Calculated properties

Zn$_{2}$SiGeSe$_{6}$ in R3, -0.75% [0001] uniaxial strain by r2SCAN+D3(BJ) -> unit-cell parameter a 6.367 angstrom, c 18.54 angstrom, mass density 5.396 g/cc, ⟨d$_{NN}$⟩ 2.398 angstrom, shortest Si nearest-neighbour distance 2.468 angstrom, longest Si bond length in the first coordination shell 2.475 angstrom
Ga$_{2}$Al$_{3}$P$_{4}$As in Imm2 by PBEsol -> wavenumber of the lowest-lying optical phonon at the Brillouin zone centre (negative if imaginary) 74.45 cm^-1, ε$_{∞}$ (isotropic average) 9.443, orientationally averaged refractive index in the long-wavelength limit 3.073
Sc6InBi2S3 in C2/m, on the lattice of Sc6InGa2S3 by MACE-MPA-0 (machine-learned potential) (remark: without LO-TO splitting) -> maximum zone-center phonon frequency (no LO-TO splitting) 358 cm^-1
monoclinic sodium azide by DD-PBE0 -> calculated band gap 7.7 eV
vanadium tungsten phosphide VWP$_{2}$ in P-3m1 by PET-OMat-S (machine-learned potential) -> average volume per atom 14 A^3/atom
AgInSSe in Cc by TASK -> CBM effective mass 0.16 m₀
CaAgGa$_{3}$ intermetallic in I-4m2 by r2SCAN -> D(E) averaged from about 0.2 eV below to about 0.2 eV above E$_{F}$ 0.322 states/eV per atom, direction-averaged Drude plasma frequency 5.687 eV, free-carrier plasma energy in the ab plane 5.487 eV, bare c-axis plasma frequency ω$_{p}$,c 6.067 eV, directionally averaged resistivity–mean free path product 13.82 10⁻¹⁶ Ω m², product of resistivity and electron mean free path in the ab plane 14.86 10⁻¹⁶ Ω m²
platinum monogermanide (PtGe) in P3m1 by HSE06 -> D(E) averaged from about 0.2 eV below to about 0.2 eV above E$_{F}$ 0.444 states/eV per atom
BaSnHgO$_{2}$Cl$_{2}$ in Cm by r2SCAN -> static relative permittivity 19
half-Heusler ScAuSn in F-43m, at 4 GPa by PBEsol -> calculated minimum direct band gap 1.466 eV
Ge3Si7 in Imm2, +0.5% uniaxial strain along [010] by Tersoff (force field) -> wavenumber of the lowest-lying optical phonon at the Brillouin zone centre (negative if imaginary) 104.1 cm^-1
ScTeBr in C2/m by MACE-MPA-0+D3(BJ) (machine-learned potential) (remark: without LO-TO splitting) -> maximum zone-center phonon frequency (no LO-TO splitting) 275 cm^-1